First-principles data

formula  case  functional  result
[Sb(C₃H₂O₄)(OH)₂(H₂O)]⁻ in aqueous solution  seesaw, singlet, ligand bound by 1 carboxyl O; ligand, in any protonation state: malonate  B3LYP-D4/C-PCM with 12 explicit outer waters  mean bond length from Sb to the ligand's carboxyl O 2.104 Å; mean bond length from Sb to hydroxide 2.032 Å; mean bond length from Sb to water 2.704 Å; number of hydrogen bonds donated to the outer waters 2; number of hydrogen bonds accepted from the outer waters 8
aqueous [Sb(C2H3O2)(OH)3]⁻  seesaw, singlet, ligand bound by 1 carboxyl O; ligand, in any protonation state: acetate  B3LYP-D4/C-PCM with 12 explicit outer waters  mean bond length from Sb to the ligand's carboxyl O 2.578 Å; mean bond length from Sb to hydroxide 2.036 Å; number of hydrogen bonds donated to the outer waters 2; number of hydrogen bonds accepted from the outer waters 7